First-principles data

compound; symmetry; functional; result
Ga3Al4As6Sb; Imm2; r²SCAN; "lattice parameter a 4.065 Å; lattice constant b 4.066 Å; lattice parameter c 40.11 Å"
trigonal CoNi3Cu2; P3m1; HISS; calculated energy gap 0.0 eV